DFT results

thermal ALD of Ru on Ru(0001) from Ru(dmpd)2, then chd (doses: 10 Pa for 2 s then 100 Pa for 10 s, with 5 s purges, chd: 1,3-cyclohexadiene, dmpd: 2,4-dimethylpentadienyl) was studied in a mean-field microkinetic model on rev-vdW-DF2 (worse than guessing on published processes) (remark: this model missed its lab check; the model has no sink for the precursor's carbon, so any that stays limits growth; no growth of Ru, with solid C favoured; that may be false, as this functional puts deposition too far uphill), where its net Ru growth per cycle at 200 °C equals 0.00 atoms/nm², its net Ru growth per cycle at 300 °C equals 0.00 atoms/nm² and its net Ru growth per cycle at 400 °C equals 0.00 atoms/nm².